Computed values

compound; system; theory; remark; result
O vacancy in the near-interface region of SiO2 on strained Si0.5Ge0.5(001) (matched to Si); 5.7 Å into the amorphous SiO2 from interface 1, total charge 0, reaction: Si-Si + HF → Si-F + H-Si; HISS; "one path at one site in one model; not checked against measurements"; "ETS relative to neutral site + HF(g) 1.45 eV; energy of the reaction-path end point relative to the neutral site and HF at infinite separation -2.91 eV"
O vacancy close to the Ge(001)/GeO2 interface; 2.1 Å into the amorphous GeO2 from interface 1, total charge 0, reaction: Ge-Ge + HF → Ge-F + H-Ge; r2SCAN+rVV10; "one path at one site in one model; not checked against measurements"; "ETS relative to neutral site + HF(g) 1.58 eV; energy of the reaction-path end point relative to the neutral site and HF at infinite separation -0.01 eV"
normal Ga-O bond in the near-interface region of SiO2 on the polar faces of GaN; 0.0 Å into the GaN from interface 1, the Ga face, (0001), of GaN against SiO2, total charge 0, reaction: among the atoms of Ga-O + HF, a step that breaks Ga-O, Ga-F and O-H and forms Ga-F, Ga-O and O-H; r2SCAN+rVV10; "one path at one site in one model; a more direct path may be much lower; may include a change elsewhere in the stack; not checked against measurements"; ETS relative to neutral site + HF(g) -0.81 eV
a regular Si-O bond near the interface of SiO2 on the polar faces of 4H-SiC; 1.7 Å into the amorphous SiO2 from interface 1, the Si face, (0001), of 4H-SiC against SiO2, total charge 0, reaction: among the atoms of Si-O + HF, a step that breaks F-H and forms Si-F and O-H; HISS; "one path at one site in one model; a more direct path may be much lower; not checked against measurements"; ETS relative to neutral site + HF(g) 1.73 eV